First-principles data

OH-terminated m-HfO2(-111) (terminal OH: 2.3 nm⁻², bridging OH: 2.3 nm⁻²), surface O atom (bonded to H and Hf, and to Hf of the adsorbate; 0.1 Å above the adsorbate-free surface's top heavy atom) beside the adsorbed product of the step O-HfCl3* + H2O → O-HfCl2(OH)* + HCl (earlier: HfCl4 binds at O-H and loses Cl as HCl), coverage 0.76 per nm² | r2SCAN+rVV10 (remark: the product may have lower forms) | O-H bond distance 0.96 Å | O-Hf bond distance 2.15 Å | substrate–adsorbate bond distance d(O–Hf) 2.06 Å
amorphous Al2O3 surface with OH at an areal density of 7.2 nm⁻², surface O atom (bonded to H and 2 Al, and to Hf of the adsorbate; donating an H bond to O; 1.3 Å below the adsorbate-free surface's top heavy atom) beside intact adsorbed HfBr4, coverage 0.90 per nm² | r2SCAN+rVV10 (remark: one small patch, and a learned potential made the glass; the surface is metastable, as it has a lower form; a bond of the surface opens) | O-H bond distance 1.00 Å | shortest O–Al bond length 1.88 Å | O-Al bond length (max) 1.92 Å | substrate–adsorbate bond distance d(O–Hf) 2.38 Å | H···O distance of the donated hydrogen bond 1.76 Å
α-cristobalite SiO2 (101) with silanol number α_OH = 4.9 nm⁻² (single silanols), surface O atom (bonded to H and Si, and to Hf of the adsorbate; donating an H bond to O; 0.1 Å below the adsorbate-free surface's top heavy atom) beside the adsorbed product of the step O-HfCl3* + H2O2 → O-HfCl2(OOH)* + HCl (earlier: HfCl4 binds at O-H and loses Cl as HCl), coverage 0.61 per nm² | r2SCAN+rVV10 (remark: the product may have lower forms) | O-H bond distance 0.98 Å | O-Si bond distance 1.68 Å | substrate–adsorbate bond distance d(O–Hf) 2.32 Å | H···O distance of the donated hydrogen bond 2.11 Å